Calculated properties

Calculations on the point defect Be_{Si} in diamond cubic silicon (charge -1, spin 1/2, about Cs symmetry, nucleus: Si with 4 Si at 2.36 to 2.37 Å, 3.91 Å from the atom with the most spin) with HSE (remark: probably depends on the cell's size; the isotropic part lacks core polarization) yield an isotropic part of the ²⁹Si hyperfine tensor of -6.48 MHz and a ²⁹Si anisotropic hyperfine parameter b (with A∥ = a + 2b) of -3.99 MHz.
With HSE, we obtain for the point defect Be_{C} in 4H-silicon carbide (4H polytype, charge +1, spin 3/2, on the quasi-cubic site of C, about C3v symmetry, nucleus: Si with 4 C at 1.87 to 1.89 Å, 4.79 Å from the atom with the most spin, mean of 6 alike) (remark: this charge is never the stable one; the isotropic part lacks core polarization) an isotropic part of the ²⁹Si hyperfine tensor of -2.82 MHz and a ²⁹Si anisotropic hyperfine parameter b (with A∥ = a + 2b) of -0.93 MHz.